DFT results

amorphous InGaZnO4 of low density (5.53 g/cm³), Ga atom (bonded to 4 O at 1.80 to 1.90 Å), defect-free, quenched sample 4 by r2SCAN with semicore states (remark: such values missed their lab check; a learned potential made the glass) => quadrupole coupling C_Q of ⁷¹Ga -16.5 MHz